Computed values

ordered Ba<sub>2.5</sub>Sr<sub>0.5</sub>Pd<sub>2</sub> in C2/m | r2SCAN meta-GGA | shear modulus 9.5 GPa | Young's modulus 24.4 GPa | Poisson's ratio (μ) 0.29 | volumetric mass density 5.03 g/cm3 | modulus of hydrostatic compression 18.6 GPa | universal anisotropy 0.63